Relaxed structures from a DFT study of interstitial Fe at the Frank partial of vacancy type in Si (Fd-3m)

They can include metastable forms and reference structures, such as a clean host or a free molecule. Learned potentials proposed many of the starting structures, and made any amorphous part.

The defect in the dipole's cell (FeSi616, net moment 2 μB), relaxed in r2SCAN:
617
Lattice="21.269 -20.057 -2.2998 19.0102 20.057 1.6686 0 0 15.3992" pbc="T T T"
Si 31.863 -7.054 -0.558
Si 34.041 -6.052 -0.585
Si 34.055 -3.659 -0.609
Si 29.565 -3.258 -0.586
Si 36.287 -2.789 -0.62
Si 22.997 -13.385 -0.359
Si 23.026 -11.035 -0.365
Si 29.716 -10.595 -0.448
Si 25.253 -10.167 -0.395
Si 25.28 -7.811 -0.396
Si 20.74 -7.292 -0.358
Si 27.469 -6.823 -0.438
Si 20.734 -4.984 -0.354
Si 27.474 -4.459 -0.42
Si 22.935 -4.206 -0.365
Si 18.596 -1.135 -0.371
Si 18.442 -17.277 -0.331
Si 20.715 -16.524 -0.342
Si 20.742 -14.174 -0.337
Si 16.193 -13.315 -0.296
Si 16.204 -10.953 -0.29
Si 18.485 -10.336 -0.327
Si 18.501 -8.017 -0.336
Si 14.02 -6.878 -0.291
Si 14.036 -4.545 -0.328
Si 16.342 -4.168 -0.345
Si 22.766 -1.924 -0.299
Si 11.76 -9.709 -0.187
Si 11.731 -7.323 -0.159
Si 24.879 -1.107 -0.223
Si 24.894 1.16 -0.153
Si 7.359 -6.051 -0.08
Si 7.393 -3.633 -0.04
Si 9.663 -2.885 -0.046
Si 2.823 -0.38 0.045
Si 27.198 1.386 -0.014
Si 7.314 0.44 0.131
Si 9.549 -0.347 0.242
Si 30.814 0.41 1.04
Si 33.011 -0.421 1.202
Si 30.747 -3.908 1.344
Si 32.921 -2.863 1.31
Si 13.179 -1.366 1.275
Si 39.709 -0.379 1.308
Si 37.464 0.396 1.285
Si 30.728 -6.333 1.376
Si 15.457 -1.137 1.43
Si 30.621 2.948 1.395
Si 32.895 3.668 1.368
Si 32.93 6.085 1.417
Si 26.371 -13.255 1.538
Si 26.398 -10.879 1.525
Si 28.579 -9.881 1.485
Si 28.615 -7.492 1.479
Si 24.123 -7.138 1.537
Si 26.306 -3.865 1.533
Si 15.432 1.128 1.527
Si 28.547 7.385 1.515
Si 28.517 9.764 1.534
Si 21.864 -17.286 1.581
Si 24.122 -16.488 1.572
Si 17.322 -14.123 1.621
Si 24.143 -14.125 1.563
Si 19.598 -13.422 1.593
Si 19.624 -11.082 1.593
Si 21.878 -10.315 1.565
Si 15.111 -10.093 1.643
Si 21.897 -7.982 1.563
Si 15.108 -7.749 1.628
Si 17.398 -7.24 1.592
Si 17.419 -4.942 1.58
Si 24.118 -4.81 1.554
Si 19.638 -4.224 1.573
Si 12.966 -3.654 1.595
Si 19.611 -1.918 1.562
Si 21.754 -1.147 1.621
Si 17.54 1.95 1.599
Si 26.262 6.914 1.618
Si 24.081 10.982 1.619
Si 24.095 13.343 1.627
Si 12.837 -10.643 1.718
Si 26.079 -1.574 1.704
Si 21.724 1.153 1.661
Si 17.358 4.228 1.677
Si 23.936 4.192 1.665
Si 12.774 4.422 1.738
Si 26.233 4.58 1.665
Si 19.557 5.007 1.667
Si 19.548 7.313 1.675
Si 14.992 7.808 1.713
Si 21.786 8.041 1.655
Si 15.025 10.167 1.715
Si 21.8 10.359 1.651
Si 17.252 11.043 1.686
Si 17.282 13.395 1.683
Si 19.537 14.187 1.663
Si 19.566 16.538 1.67
Si 21.839 17.293 1.663
Si 8.413 -6.99 1.832
Si 10.658 -6.367 1.791
Si 10.663 -3.949 1.838
Si 23.875 1.918 1.753
Si 12.802 6.8 1.752
Si 10.567 10.599 1.767
Si 3.979 -3.551 1.913
Si 6.249 -2.801 1.902
Si 3.996 2.802 1.946
Si 10.693 3.147 1.932
Si 6.231 3.662 1.936
Si 6.242 6.056 1.91
Si 8.42 7.057 1.877
Si 6.198 -0.387 2.031
Si 27.699 0.129 1.987
Si 3.961 0.408 1.982
Si 10.566 0.681 2.223
Si 29.748 -0.645 2.889
Si 12.605 -0.118 3.142
Si 34.051 -3.651 3.239
Si 29.592 -3.123 3.236
Si 36.286 -2.787 3.231
Si 36.334 -0.393 3.203
Si 34.104 0.408 3.157
Si 31.867 -7.059 3.299
Si 34.041 -6.048 3.263
Si 34.03 2.822 3.28
Si 36.301 3.57 3.268
Si 29.717 -10.596 3.404
Si 27.481 -6.792 3.414
Si 27.515 -4.413 3.428
Si 16.454 -1.9 3.375
Si 14.222 1.584 3.446
Si 29.614 3.99 3.358
Si 29.623 6.406 3.403
Si 31.869 7.025 3.358
Si 18.439 -17.276 3.519
Si 20.713 -16.522 3.508
Si 20.743 -14.172 3.513
Si 22.999 -13.382 3.491
Si 23.029 -11.03 3.485
Si 18.481 -10.341 3.523
Si 25.258 -10.157 3.455
Si 18.496 -8.023 3.514
Si 25.29 -7.798 3.454
Si 20.735 -7.298 3.492
Si 20.726 -4.991 3.496
Si 14.036 -4.547 3.521
Si 16.341 -4.169 3.504
Si 22.925 -4.215 3.487
Si 22.756 -1.935 3.549
Si 18.596 -1.136 3.477
Si 18.555 1.164 3.522
Si 25.174 7.777 3.548
Si 25.171 10.121 3.537
Si 27.443 10.682 3.475
Si 16.185 -13.322 3.554
Si 16.199 -10.96 3.56
Si 14.019 -6.881 3.559
Si 24.865 -1.115 3.621
Si 20.701 1.936 3.578
Si 27.314 3.678 3.578
Si 13.974 3.869 3.637
Si 20.647 4.242 3.59
Si 16.162 4.821 3.612
Si 22.862 4.964 3.589
Si 16.159 7.148 3.63
Si 22.887 7.262 3.577
Si 18.385 7.996 3.605
Si 18.404 10.329 3.606
Si 13.884 10.885 3.646
Si 20.657 11.1 3.581
Si 13.912 13.261 3.637
Si 20.684 13.439 3.584
Si 16.138 14.137 3.612
Si 22.96 14.143 3.56
Si 16.16 16.501 3.606
Si 18.418 17.301 3.598
Si 11.76 -9.715 3.661
Si 11.73 -7.327 3.69
Si 24.844 1.151 3.71
Si 11.668 7.494 3.69
Si 11.705 9.883 3.686
Si 7.359 -6.05 3.772
Si 7.393 -3.633 3.811
Si 9.663 -2.885 3.804
Si 9.561 6.325 3.801
Si 2.823 -0.38 3.896
Si 0.577 0.394 3.873
Si 27.122 1.382 3.857
Si 7.367 2.877 3.864
Si 9.549 3.894 3.851
Si 7.314 0.441 3.982
Si 9.549 -0.346 4.093
Si 30.738 0.364 4.908
Si 32.972 -0.423 5.044
Si 13.18 -1.367 5.125
Si 37.466 0.396 5.14
Si 30.722 -6.314 5.218
Si 30.734 -3.88 5.167
Si 32.915 -2.862 5.16
Si 39.71 -0.378 5.161
Si 30.617 2.905 5.231
Si 32.886 3.655 5.224
Si 28.579 -9.877 5.333
Si 28.617 -7.487 5.326
Si 15.458 -1.138 5.28
Si 32.921 6.074 5.265
Si 21.861 -17.286 5.431
Si 24.12 -16.487 5.422
Si 24.143 -14.124 5.413
Si 19.595 -13.423 5.443
Si 26.371 -13.254 5.388
Si 19.623 -11.084 5.443
Si 26.399 -10.877 5.375
Si 21.877 -10.315 5.415
Si 21.896 -7.983 5.412
Si 17.395 -7.243 5.442
Si 24.123 -7.136 5.386
Si 17.415 -4.945 5.431
Si 24.122 -4.809 5.4
Si 19.633 -4.227 5.424
Si 26.312 -3.859 5.374
Si 12.966 -3.655 5.444
Si 19.606 -1.921 5.411
Si 15.434 1.127 5.372
Si 17.542 1.949 5.442
Si 28.554 7.356 5.352
Si 28.522 9.743 5.378
Si 17.318 -14.125 5.47
Si 15.108 -10.097 5.493
Si 15.106 -7.752 5.478
Si 21.747 -1.149 5.469
Si 21.698 1.151 5.518
Si 17.356 4.227 5.527
Si 23.943 4.187 5.509
Si 26.247 4.57 5.5
Si 19.555 5.006 5.518
Si 26.265 6.905 5.465
Si 19.547 7.313 5.524
Si 21.785 8.041 5.505
Si 21.8 10.36 5.501
Si 17.253 11.043 5.536
Si 24.081 10.982 5.469
Si 24.095 13.344 5.477
Si 17.282 13.395 5.534
Si 19.538 14.188 5.514
Si 19.567 16.538 5.521
Si 21.839 17.293 5.513
Si 12.835 -10.649 5.568
Si 10.658 -6.369 5.64
Si 26.067 -1.572 5.552
Si 23.84 1.915 5.612
Si 12.775 4.422 5.588
Si 12.803 6.799 5.603
Si 14.993 7.807 5.563
Si 15.025 10.166 5.566
Si 10.569 10.595 5.62
Si 8.415 -6.998 5.679
Si 10.662 -3.95 5.687
Si 8.42 7.056 5.728
Si 3.979 -3.55 5.763
Si 6.249 -2.8 5.752
Si 27.688 0.128 5.836
Si 3.96 0.409 5.833
Si 3.996 2.802 5.797
Si 10.694 3.147 5.782
Si 6.231 3.662 5.787
Si 6.242 6.056 5.76
Si 6.197 -0.387 5.882
Si 10.569 0.681 6.074
Si 29.72 -0.668 6.78
Si 36.318 -0.393 7.048
Si 12.609 -0.117 6.992
Si 34.08 0.404 7.001
Si 31.862 -7.049 7.141
Si 34.039 -6.046 7.112
Si 34.048 -3.65 7.089
Si 29.59 -3.135 7.086
Si 36.283 -2.787 7.08
Si 34.026 2.818 7.134
Si 36.297 3.567 7.119
Si 16.453 -1.901 7.226
Si 29.622 3.969 7.207
Si 31.867 7.018 7.208
Si 22.997 -13.383 7.341
Si 23.028 -11.031 7.335
Si 29.716 -10.594 7.251
Si 25.257 -10.157 7.305
Si 25.29 -7.798 7.303
Si 20.734 -7.299 7.342
Si 27.481 -6.791 7.263
Si 20.726 -4.993 7.345
Si 27.51 -4.413 7.274
Si 22.926 -4.216 7.334
Si 18.595 -1.137 7.328
Si 14.229 1.584 7.295
Si 29.624 6.39 7.251
Si 27.447 10.67 7.32
Si 18.432 -17.277 7.372
Si 20.708 -16.524 7.359
Si 20.741 -14.173 7.363
Si 16.182 -13.325 7.404
Si 16.197 -10.963 7.41
Si 18.479 -10.343 7.373
Si 18.495 -8.024 7.364
Si 14.017 -6.883 7.408
Si 14.034 -4.548 7.371
Si 16.339 -4.171 7.355
Si 22.746 -1.937 7.399
Si 18.537 1.163 7.374
Si 20.676 1.936 7.43
Si 27.317 3.676 7.422
Si 20.649 4.242 7.437
Si 22.866 4.963 7.433
Si 22.887 7.261 7.425
Si 25.176 7.774 7.394
Si 25.173 10.118 7.384
Si 20.657 11.099 7.431
Si 20.684 13.438 7.434
Si 22.96 14.143 7.411
Si 18.417 17.301 7.449
Si 11.759 -9.717 7.51
Si 11.728 -7.329 7.539
Si 24.853 -1.117 7.469
Si 13.975 3.868 7.487
Si 16.163 4.819 7.462
Si 16.161 7.146 7.48
Si 11.669 7.492 7.541
Si 18.386 7.995 7.455
Si 11.706 9.881 7.538
Si 18.404 10.328 7.456
Si 13.884 10.887 7.496
Si 13.911 13.264 7.485
Si 16.138 14.137 7.462
Si 16.159 16.501 7.456
Si 7.36 -6.051 7.619
Si 24.829 1.149 7.556
Si 7.394 -3.634 7.659
Si 9.663 -2.885 7.654
Si 2.822 -0.38 7.747
Si 0.575 0.394 7.725
Si 27.106 1.383 7.695
Si 7.368 2.877 7.714
Si 9.549 3.893 7.701
Si 9.562 6.324 7.651
Si 7.315 0.441 7.831
Si 9.55 -0.347 7.941
Si 30.723 0.357 8.779
Si 32.961 -0.428 8.899
Si 30.733 -3.886 9.019
Si 32.913 -2.866 9.011
Si 13.18 -1.366 8.974
Si 39.701 -0.378 9.009
Si 37.451 0.395 8.988
Si 30.722 -6.318 9.067
Si 15.459 -1.137 9.13
Si 30.611 2.896 9.099
Si 32.879 3.649 9.079
Si 32.918 6.069 9.116
Si 26.371 -13.254 9.237
Si 26.398 -10.877 9.224
Si 28.579 -9.877 9.182
Si 28.616 -7.487 9.175
Si 24.123 -7.137 9.235
Si 24.121 -4.81 9.249
Si 26.309 -3.86 9.222
Si 15.435 1.128 9.228
Si 28.556 7.344 9.203
Si 28.523 9.735 9.227
Si 21.863 -17.286 9.279
Si 24.121 -16.487 9.27
Si 17.315 -14.127 9.321
Si 24.143 -14.124 9.262
Si 19.594 -13.424 9.293
Si 19.622 -11.085 9.293
Si 21.876 -10.316 9.264
Si 15.107 -10.098 9.343
Si 21.896 -7.983 9.262
Si 15.105 -7.753 9.328
Si 17.395 -7.244 9.292
Si 17.416 -4.946 9.28
Si 19.633 -4.228 9.273
Si 12.966 -3.654 9.294
Si 19.606 -1.922 9.263
Si 21.748 -1.15 9.322
Si 17.543 1.949 9.301
Si 26.246 4.573 9.343
Si 26.264 6.905 9.312
Si 24.082 10.98 9.317
Si 24.096 13.342 9.326
Si 12.833 -10.65 9.417
Si 26.059 -1.574 9.397
Si 21.681 1.15 9.363
Si 23.817 1.918 9.45
Si 17.358 4.227 9.377
Si 23.943 4.188 9.357
Si 12.775 4.42 9.438
Si 19.557 5.005 9.367
Si 19.549 7.312 9.375
Si 14.993 7.806 9.412
Si 21.787 8.039 9.354
Si 15.025 10.166 9.414
Si 21.801 10.358 9.35
Si 17.253 11.043 9.386
Si 17.282 13.395 9.383
Si 19.537 14.188 9.364
Si 19.566 16.538 9.371
Si 21.839 17.293 9.363
Si 8.414 -6.995 9.527
Si 10.659 -6.369 9.489
Si 10.663 -3.95 9.537
Si 12.804 6.797 9.452
Si 10.567 10.601 9.466
Si 3.979 -3.551 9.612
Si 6.249 -2.801 9.601
Si 3.996 2.802 9.646
Si 10.694 3.146 9.632
Si 6.232 3.663 9.636
Si 6.242 6.057 9.61
Si 8.42 7.058 9.576
Si 6.199 -0.388 9.73
Si 27.675 0.13 9.663
Si 3.963 0.409 9.682
Si 10.568 0.68 9.923
Si 29.689 -0.675 10.641
Si 12.607 -0.118 10.842
Si 34.048 -3.658 10.938
Si 29.581 -3.138 10.933
Si 36.281 -2.789 10.931
Si 36.309 -0.394 10.9
Si 34.066 0.4 10.86
Si 31.863 -7.057 10.988
Si 34.04 -6.052 10.96
Si 34.009 2.816 10.995
Si 36.286 3.565 10.974
Si 29.716 -10.597 11.1
Si 27.479 -6.795 11.112
Si 27.509 -4.419 11.122
Si 16.454 -1.9 11.076
Si 14.225 1.584 11.147
Si 29.617 3.951 11.089
Si 29.624 6.377 11.106
Si 31.865 7.017 11.058
Si 18.439 -17.278 11.217
Si 20.712 -16.523 11.207
Si 20.742 -14.173 11.212
Si 22.998 -13.383 11.19
Si 23.028 -11.031 11.184
Si 18.481 -10.341 11.223
Si 25.257 -10.158 11.154
Si 18.496 -8.023 11.214
Si 25.289 -7.799 11.152
Si 20.735 -7.298 11.191
Si 20.726 -4.992 11.195
Si 14.036 -4.546 11.221
Si 16.342 -4.169 11.205
Si 22.926 -4.217 11.183
Si 18.596 -1.135 11.179
Si 18.549 1.165 11.232
Si 25.177 7.773 11.244
Si 25.173 10.118 11.234
Si 27.446 10.675 11.164
Si 16.184 -13.321 11.255
Si 16.199 -10.959 11.26
Si 14.019 -6.88 11.258
Si 22.752 -1.938 11.252
Si 24.86 -1.117 11.323
Si 20.692 1.936 11.292
Si 27.308 3.684 11.268
Si 13.975 3.868 11.338
Si 20.651 4.242 11.288
Si 16.163 4.82 11.312
Si 22.868 4.962 11.283
Si 16.16 7.147 11.329
Si 22.889 7.26 11.276
Si 18.386 7.995 11.304
Si 18.404 10.328 11.306
Si 13.884 10.885 11.344
Si 20.658 11.099 11.28
Si 13.911 13.262 11.332
Si 20.684 13.438 11.283
Si 16.137 14.137 11.311
Si 22.961 14.142 11.259
Si 16.157 16.501 11.305
Si 18.415 17.301 11.298
Si 11.76 -9.713 11.359
Si 11.73 -7.325 11.389
Si 24.797 1.148 11.389
Si 11.668 7.493 11.389
Si 11.705 9.883 11.383
Si 7.36 -6.051 11.468
Si 7.393 -3.634 11.509
Si 9.663 -2.885 11.504
Si 27.063 1.397 11.495
Si 9.549 3.893 11.55
Si 9.562 6.324 11.499
Si 2.823 -0.38 11.593
Si 0.576 0.394 11.57
Si 7.367 2.877 11.563
Si 7.315 0.44 11.681
Si 9.55 -0.347 11.791
Si 30.707 0.246 12.655
Si 13.18 -1.367 12.825
Si 32.965 -0.448 12.765
Si 37.462 0.394 12.831
Si 30.723 -6.326 12.914
Si 30.732 -3.896 12.864
Si 32.919 -2.879 12.865
Si 39.708 -0.379 12.854
Si 32.869 3.656 12.948
Si 28.579 -9.882 13.031
Si 28.615 -7.494 13.022
Si 15.457 -1.137 12.981
Si 30.587 2.941 13.033
Si 32.92 6.075 12.967
Si 28.552 7.365 13.041
Si 21.863 -17.286 13.128
Si 24.121 -16.488 13.12
Si 24.143 -14.125 13.111
Si 19.598 -13.421 13.142
Si 26.371 -13.256 13.086
Si 19.625 -11.082 13.142
Si 26.398 -10.88 13.073
Si 21.879 -10.313 13.114
Si 21.898 -7.98 13.111
Si 17.399 -7.239 13.142
Si 24.125 -7.133 13.085
Si 17.42 -4.941 13.13
Si 24.125 -4.803 13.098
Si 19.638 -4.224 13.124
Si 26.315 -3.85 13.068
Si 12.966 -3.654 13.144
Si 19.61 -1.918 13.114
Si 15.433 1.128 13.077
Si 28.521 9.75 13.073
Si 17.321 -14.123 13.169
Si 15.114 -10.088 13.193
Si 15.11 -7.745 13.178
Si 21.752 -1.146 13.173
Si 21.709 1.153 13.228
Si 17.541 1.95 13.151
Si 17.358 4.228 13.227
Si 23.944 4.19 13.209
Si 26.247 4.574 13.194
Si 19.558 5.006 13.217
Si 26.265 6.908 13.166
Si 19.548 7.313 13.224
Si 21.786 8.04 13.204
Si 21.801 10.359 13.2
Si 17.252 11.043 13.235
Si 24.082 10.981 13.167
Si 24.096 13.343 13.176
Si 17.282 13.395 13.232
Si 19.537 14.187 13.213
Si 19.566 16.538 13.219
Si 21.839 17.293 13.212
Si 12.84 -10.634 13.268
Si 10.659 -6.368 13.339
Si 26.077 -1.558 13.255
Si 23.855 1.918 13.318
Si 12.774 4.422 13.287
Si 12.803 6.8 13.302
Si 14.993 7.807 13.262
Si 15.025 10.167 13.264
Si 10.567 10.597 13.314
Si 8.414 -6.993 13.377
Si 10.663 -3.949 13.387
Si 27.707 0.174 13.431
Si 8.42 7.056 13.425
Si 3.979 -3.551 13.462
Si 6.249 -2.801 13.451
Si 3.961 0.408 13.531
Si 3.996 2.802 13.495
Si 10.693 3.147 13.482
Si 6.231 3.662 13.485
Si 6.242 6.056 13.459
Si 6.198 -0.387 13.58
Si 10.567 0.681 13.773
Si 29.668 -0.885 14.371
Fe 29.647 1.425 14.636
Si 36.331 -0.395 14.745
Si 12.606 -0.118 14.692
Si 34.1 0.404 14.695
Si 34.035 2.818 14.833
Si 36.304 3.569 14.82
Si 16.454 -1.899 14.926
Si 31.881 7.037 14.909
Si 14.224 1.584 14.997
Si 29.596 4.083 14.955
Si 29.624 6.472 14.967
Si 27.444 10.677 15.017
Si 18.547 1.165 15.079
Si 20.689 1.937 15.139
Si 27.301 3.712 15.138
Si 20.651 4.243 15.138
Si 22.867 4.964 15.134
Si 22.887 7.262 15.126
Si 25.175 7.776 15.095
Si 25.172 10.12 15.085
Si 20.657 11.099 15.13
Si 20.684 13.438 15.133
Si 22.961 14.142 15.109
Si 18.417 17.301 15.147
Si 13.974 3.869 15.187
Si 16.163 4.821 15.162
Si 16.16 7.148 15.179
Si 11.667 7.494 15.239
Si 18.386 7.996 15.154
Si 11.704 9.883 15.234
Si 18.404 10.328 15.155
Si 13.884 10.886 15.195
Si 13.911 13.263 15.184
Si 16.138 14.137 15.16
Si 16.159 16.5 15.154
Si 9.561 6.325 15.35
Si 0.576 0.393 15.42
Si 7.367 2.877 15.413
Si 9.549 3.894 15.4
